{"formula": "Bi₂Si₂O₇", "sg": "C2/m", "xc": "DD-r²SCANH with spin-orbit coupling", "calculated band gap [eV]": 3.95}
{"formula": "SrAlSiN₃", "sg": "Cc", "xc": "DFT (r2SCAN)", "calculated band gap [eV]": 3.87}
{"formula": "yttrium carbodiimide", "sg": "C2/m", "xc": "DFT (r2SCAN)", "calculated band gap [eV]": 2.78}
{"formula": "stannic bromide", "sg": "P2₁/c", "xc": "DD-RSH-CAM with spin-orbit coupling", "calculated band gap [eV]": 5.08}
{"formula": "Na2AgGdBr6", "sg": "P21/c", "xc": "r²SCAN+rVV10", "calculated band gap [eV]": 2.51}
{"formula": "stannite Cu₂CdSiTe₄", "sg": "I-42m", "xc": "r²SCANh", "calculated band gap [eV]": 1.32}
{"formula": "LaRh₆Ge₃Si", "sg": "P-6m2", "xc": "DFT (r2SCAN)", "calculated band gap [eV]": 0.00}
{"formula": "Zn₁₁Pb", "sg": "I4₁/amd", "xc": "DFT (r2SCAN)", "calculated band gap [eV]": 0.00}
{"formula": "Cu16Ga15WSe24S8", "sg": "P1", "xc": "hybrid DFT (HSE06)", "calculated band gap [eV]": 0.79}
{"formula": "AgSc₇B₂₄O₄₈", "sg": "C2", "xc": "PBE0", "calculated band gap [eV]": 2.43}
{"formula": "Rb₂AgTaS₄", "sg": "Fddd", "xc": "DD-RSH-CAM with spin-orbit coupling", "calculated band gap [eV]": 4.63}
{"formula": "BCTSe", "sg": "Ama2", "xc": "hybrid DFT (HSE06)", "calculated band gap [eV]": 1.54, "measured": "band gap 1.8 eV"}
{"formula": "LaBiO₄", "sg": "C2/c", "xc": "hybrid DFT (HSE06)", "calculated band gap [eV]": 2.68}
{"formula": "Sc2InS4", "sg": "Fd-3m", "xc": "hybrid DFT (HSE06)", "calculated band gap [eV]": 0.00}
{"formula": "Zn3Te2Se", "sg": "Cc", "xc": "an optimally tuned hybrid with spin-orbit coupling", "calculated band gap [eV]": 2.41}
{"formula": "CaBi₆O₄(PO₄)₄", "sg": "P-1", "xc": "r²SCAN+rVV10", "calculated band gap [eV]": 4.16}